{"compound": "tetragonal Na2PtH2", "space_group": "#139", "method": "r²SCAN", "formation energy per atom [eV/atom]": -0.38}